Compound	System	Method	e²qQ/h for ⁶⁹Ga [MHz]	Voronoi atomic spin population ρ [electrons]
β-Ga₂O₃	pair made of F substituting for O and Fe substituting for Ga, charge +1, spin 5/2, on the O site with 3 Ga at a mean 1.91 Å and the Ga site with 6 O at a mean 2.00 Å, about C1 symmetry, nucleus: Ga with 4 O at 1.83 to 1.86 Å, 3.35 Å from the atom with the most spin	DD-PBE0 on HSE06 geometries	15.5	0.006